1. Ru (0001), bare, ethanethiol adsorbed, surface cell area 1.01 nm²: r²SCAN+rVV10 shortest distance from the molecule's S to the surface's Ru 2.30 Å, net Bader charge of the adsorbed molecule 0.01 e
2. amorphous InGaZnO4 (cooled at 270 K/ps), O atom (bonded to 2 In and 1 Ga; 3.71 Å from the defect) at an O vacancy (charge +2; the missing O was bonded to 2 In and 1 Ga; nearest metals In at 2.6 Å, In at 2.6 Å, Zn at 2.8 Å, In at 2.9 Å and Ga at 3.1 Å): r²SCAN (remark: such values missed their lab check; a learned potential made the glass) quadrupole coupling C_Q of ¹⁷O 4.29 MHz, field-gradient asymmetry η 0.44
3. OH-terminated α-quartz SiO2(0001) (9.7 geminal silanols/nm²), etch step (*O)SiF3 + CF2(g) → SiF3-CF2-*O (CF2 inserting into the Si-O back bond; once the site has reacted with 1 HF), 1.44 nm² supercell: RPBE//r²SCAN+rVV10 (remark: r2SCAN+rVV10 missed its lab check on barriers; a higher saddle may lie on the way) activation barrier (from the adsorbed state) 2.07 eV, transition-state energy (relative to the separated reactants) 2.04 eV, reverse barrier 1.88 eV
4. monoclinic HfO2, substitutional Be on the Hf site, under the most favourable growth conditions for the dopant, Δμ_Be = -4.85 eV and Δμ_Hf = -9.21 eV relative to the elemental phases: r²SCAN with HSE06 band edges + a polaron self-interaction correction (remark: not checked against measurements) formation energy with Fermi level at valence band top (charge -1) 5.69 eV
5. Mo (110), bare, reaction [C5H4N]* + Hf(NMe2)4 → NMe2* + [C5H4N]Hf(NMe2)3* (Hf(NMe2)4 = tetrakis(dimethylamido)hafnium) at a full inhibitor layer of pyridine (bound by pyridine → C5H4N* + ½ H2; 4.6 per nm²), less one molecule per cell,, 10 Pa gas pressure, 1.54 nm² cell: transition-state theory on r²SCAN+rVV10 (remark: not checked against measurements; from a constrained structure, not a true saddle; with estimated vibrations) log10 of the prefactor of the reaction from the adsorbed state in s⁻¹ (250 °C) 9.1, log10 of the rate constant of the reaction from the adsorbed state in s⁻¹ (250 °C) -2.5